Simulation summary

formula & symmetry & case & functional & density of electronic states g(E) within roughly 0.4 eV on either side of the Fermi level [states/eV per atom] \\
\hline
NaRhAs & #198 & at the lattice parameters of SrRhAs & rev-vdW-DF2 & 0.603 \\